Calculated properties

Hf$_{2}$MoCu in P4/mmm, #123 by PET-MAD-S 1.6 (machine-learned potential) → elastic stiffness coefficient c$_{44}$ 55.22 GPa, Poisson's ratio (Hill) 0.323, longitudinal acoustic velocity (polycrystalline average) 3.975 km s⁻¹, v$_{t}$ (polycrystal) 2.034 km s⁻¹, θ$_{D}$ from elastic constants 260.9 K
MoReSi in P$\bar{6}$2m, #189 by PET-OMAD-S (machine-learned potential) → elastic stiffness coefficient c$_{44}$ 91.43 GPa, Poisson's ratio (Hill) 0.363, longitudinal acoustic velocity (polycrystalline average) 5.505 km s⁻¹, v$_{t}$ (polycrystal) 2.551 km s⁻¹, θ$_{D}$ from elastic constants 355.4 K